DFT results

According to r2SCAN, an As substitutional on Bi (As_{Bi}) in BiInS₃ in #62 (substituted fraction x = 1/8) has an energy of substitution of 0.79 eV.